First-principles data

When monoclinic CSi2O6 in No. 5 is calculated with revPBE, the directionally averaged hole effective mass (harmonic mean) is 2.829 mₑ.

We ran DFT-PBE on trigonal Ga2AlN3 in No. 156 (+3% strain along the [11-20] axis, no transverse cell relaxation) and found that its directionally averaged hole effective mass (harmonic mean) is 0.483 mₑ.

We ran DFT-r2SCAN on α-Si3N4 in No. 159 (-1% (11-20) biaxial strain) and found that its directionally averaged hole effective mass (harmonic mean) is 1.347 mₑ.

When tetragonal CaLaScO4 in No. 107 is calculated with DFT-PBE (remark: doubtful), the directionally averaged hole effective mass (harmonic mean) is 1.332 mₑ.

We ran DFT-PBE on monoclinic LuVO4 in No. 4 (remark: doubtful) and found that its directionally averaged hole effective mass (harmonic mean) is 1.760 mₑ.

When 8H-SiC (+1.6% (0001) biaxial strain) is calculated with PBE+D3, the directionally averaged hole effective mass (harmonic mean) is 0.505 mₑ. Experiment gives unstrained SiC (4H, P63mc) a hole mass of 1 m_e (density-of-states).

When rhombohedral AgAlO2 in No. 160 (1.5 GPa) is calculated with RPBE+D3+SOC (remark: doubtful), the directionally averaged hole effective mass (harmonic mean) is 1.422 mₑ.

We ran DFT-r2SCAN on GaInO3 in R32 (-1.5% uniaxial strain along [0001]) (remark: doubtful) and found that its directionally averaged hole effective mass (harmonic mean) is 2.671 mₑ.

When α-PbO2-type SnO2 is calculated with DFT-PBE (remark: doubtful), the directionally averaged hole effective mass (harmonic mean) is 2.371 mₑ.

When B2 KI (ε_biax = +2.4% in the (110) plane, all other strains zero) is calculated with DFT (LDA), the directionally averaged hole effective mass (harmonic mean) is 0.812 mₑ, the E_strained − E_unstrained is 5.065 meV per atom and the mean in-plane normal stress in the tension-positive convention is 0.890 GPa.

When Sn2S3Se in Ima2 (+2% biaxial strain in the (001) plane, other dimensions held) is calculated with PBE+D3 (remark: doubtful), the directionally averaged hole effective mass (harmonic mean) is 0.827 mₑ.

We ran DFT (LDA) on La2GaInO6 in R-3 (remark: doubtful) and found that its directionally averaged hole effective mass (harmonic mean) is 1.401 mₑ.

We ran MS2 on CaCdF4 in P4/mmm and found that its directionally averaged hole effective mass (harmonic mean) is 2.027 mₑ.

When PbZnSSe in Pmm2 is calculated with DFT-r2SCAN, the directionally averaged hole effective mass (harmonic mean) is 0.547 mₑ.

We ran DFT-PBEsol on monoclinic In3Al3P4As2 in No. 8 and found that its directionally averaged hole effective mass (harmonic mean) is 0.184 mₑ.

We ran PBE+D3 on orthorhombic KAgAlF5 in No. 47 (under +3.38% shear between [001] and [100]) (remark: doubtful) and found that its directionally averaged hole effective mass (harmonic mean) is 5.258 mₑ.

We ran DFT-PBEsol on cubic Ge3N4 in No. 220 (+2.4% uniaxial strain parallel to [110]) (remark: doubtful) and found that its directionally averaged hole effective mass (harmonic mean) is 1.481 mₑ.

When W2Se3S in Cm is calculated with GFN1-xTB (tight binding), the directionally averaged hole effective mass (harmonic mean) is 0.693 mₑ.

When tetragonal BaO2 in I4/mmm (+3% uniaxial strain along [110]) is calculated with DFT-r2SCAN, the directionally averaged hole effective mass (harmonic mean) is 2.733 mₑ, the E_strained − E_unstrained is 5.468 meV per atom and the uniaxial normal stress (compression negative) is 3.336 GPa.

When layered Li2MnO3 (+1.6% strain along the [010] axis, no transverse cell relaxation) is calculated with DFT (LDA) (remark: doubtful), the directionally averaged hole effective mass (harmonic mean) is 3.183 mₑ.

We ran rev-vdW-DF2 on monoclinic SnPbBr4 in No. 10 (under +3.6% shear between [010] and [001]) and found that its directionally averaged hole effective mass (harmonic mean) is 0.917 mₑ, its E_strained − E_unstrained is 1.459 meV per atom and its shear stress σ_s is 0.377 GPa.

When monoclinic Sc2TaNbO8 in No. 3 (under +6.75% shear between [010] and [100]) is calculated with optB88-vdW (remark: doubtful), the directionally averaged hole effective mass (harmonic mean) is 3.465 mₑ.

We ran SCAN on orthorhombic ordered Hf0.75Zr0.25O2 in No. 25 (constrained to the Hf3TiO8 lattice) and found that its directionally averaged hole effective mass (harmonic mean) is 1.231 mₑ.

We ran r2SCAN+rVV10 on rhombohedral ZrSiC2 in No. 160 and found that its directionally averaged hole effective mass (harmonic mean) is 0.804 mₑ.